First-principles data

r²SCAN predicts that Ti2CoAl3 (R-3m) (same cell size and shape as Ti2AgAl3) has a DOS near EF (about ±0.2 eV) of 0.956 states/eV per atom.

HSE predicts that In4GeS3 (I4/mmm) (+2% [100] uniaxial strain) has a DOS near EF (about ±0.2 eV) of 0.224 states/eV per atom, a strain energy Es of 2.358 meV/atom and a tension-positive uniaxial stress of 1.558 GPa.

r²SCAN predicts that Ag2Zn4AlSi (P-6m2) has a DOS near EF (about ±0.2 eV) of 0.281 states/eV per atom.

r2SCAN+SOC predicts that AgInSe2 (P3m1) has a DOS near EF (about ±0.2 eV) of 0.159 states/eV per atom.

GGA-PBEsol gives LaYBi2 (R-3m) ((10-10) plane strained biaxially by -0.5%) a DOS near EF (about ±0.2 eV) of 0.164 states/eV per atom, an average band velocity magnitude at EF of 6.085 10⁵ m/s, a strain energy Es of 0.435 meV/atom and an average in-plane stress (tensile positive) of -0.429 GPa.

GGA-PBEsol predicts that Mg2Pb3 (R-3m) (remark: doubtful) has a DOS near EF (about ±0.2 eV) of 0.495 states/eV per atom.

LDA predicts that Zr3NbAg2 (P4/mmm) (same cell size and shape as Zr3NbPd2) has a DOS near EF (about ±0.2 eV) of 1.075 states/eV per atom.

LDA gives VCu (Pm-3m) (same cell size and shape as VRu) a DOS near EF (about ±0.2 eV) of 1.105 states/eV per atom and an average band velocity magnitude at EF of 2.166 10⁵ m/s.

AM05 predicts that Sr5Ga (P4/mmm) (on the lattice of Ca5Ga) has a DOS near EF (about ±0.2 eV) of 1.047 states/eV per atom.

LDA (VWN) predicts that HfNbZn6 (P4/mmm) has a DOS near EF (about ±0.2 eV) of 0.496 states/eV per atom.

LDA predicts that TaCr2Mn (F-43m) has a DOS near EF (about ±0.2 eV) of 0.682 states/eV per atom and an average band velocity magnitude at EF of 2.423 10⁵ m/s.

r²SCAN predicts that HfNiZn2 (F-43m) (on the lattice of HfPdZn2) has a DOS near EF (about ±0.2 eV) of 0.464 states/eV per atom, an average band velocity magnitude at EF of 4.128 10⁵ m/s and a largest local spin magnetic moment μ_spin of 0.000 Bohr magnetons.

WC predicts that TiNbRu2 (P4/mmm) ([100]–[001] shear strain: +2.4%) has a DOS near EF (about ±0.2 eV) of 1.067 states/eV per atom and an average band velocity magnitude at EF of 3.121 10⁵ m/s.

N12-SX predicts that PdNiTe4 (P2/m) has a DOS near EF (about ±0.2 eV) of 0.363 states/eV per atom.

r²SCAN gives Sr2Zn4InGaGe2 (Amm2) a DOS near EF (about ±0.2 eV) of 0.224 states/eV per atom.

r²SCAN predicts that Ti2CuPtGa2 (P-6m2) has a DOS near EF (about ±0.2 eV) of 0.747 states/eV per atom, a direction-averaged Drude plasma frequency of 4.581 eV, a bare in-plane plasma frequency ωp,ab of 3.198 eV, a ħω_p,c of 6.520 eV, a direction-averaged ρλ of 9.429 10⁻¹⁶ Ω m² and a resistivity–mean free path product in the basal plane of 18.89 10⁻¹⁶ Ω m².

HSEsol gives PdInAu2Sn2 (R3m) a DOS near EF (about ±0.2 eV) of 0.328 states/eV per atom.

r²SCAN gives SrMg2PtZn (I4mm) a DOS near EF (about ±0.2 eV) of 0.448 states/eV per atom, a direction-averaged Drude plasma frequency of 5.124 eV, a bare in-plane plasma frequency ωp,ab of 5.079 eV, a ħω_p,c of 5.214 eV, a direction-averaged ρλ of 14.45 10⁻¹⁶ Ω m² and a resistivity–mean free path product in the basal plane of 14.38 10⁻¹⁶ Ω m².

GGA-PBEsol predicts that rock-salt ScSe (Fm-3m) (+1.5% biaxial strain in the (110) plane) has a DOS near EF (about ±0.2 eV) of 0.605 states/eV per atom, an average band velocity magnitude at EF of 6.525 10⁵ m/s, a strain energy Es of 4.455 meV/atom and an average in-plane stress (tensile positive) of 2.288 GPa.

r²SCAN predicts that Pd3Zn (Pm-3m) ((001) plane strained biaxially by +1.5%) has a DOS near EF (about ±0.2 eV) of 0.983 states/eV per atom, an average band velocity magnitude at EF of 3.675 10⁵ m/s, a strain energy Es of 1.303 meV/atom and an average in-plane stress (tensile positive) of 0.768 GPa.

SCAN+rVV10 gives HfS (P63/mmc) (on the lattice of TiS) a DOS near EF (about ±0.2 eV) of 0.360 states/eV per atom and an average band velocity magnitude at EF of 4.997 10⁵ m/s.

r2SCAN+SOC gives LaRu (Pm-3m) (same cell size and shape as YRu) a DOS near EF (about ±0.2 eV) of 0.658 states/eV per atom, an average band velocity magnitude at EF of 6.269 10⁵ m/s, a direction-averaged Drude plasma frequency of 6.208 eV and a direction-averaged ρλ of 8.645 10⁻¹⁶ Ω m².

MS-PBEl gives dinickel boride (I4/mcm) (P = 4.5 GPa) a DOS near EF (about ±0.2 eV) of 0.582 states/eV per atom.

LDA gives MgYPdAg (F-43m) a DOS near EF (about ±0.2 eV) of 0.597 states/eV per atom, an average band velocity magnitude at EF of 6.257 10⁵ m/s, a G_Hill of 20.74 GPa, a Young's modulus (Voigt–Reuss–Hill average) of 58.03 GPa, an elastic stiffness constant C11 of 124.4 GPa and an elastic stiffness constant C12 of 81.75 GPa.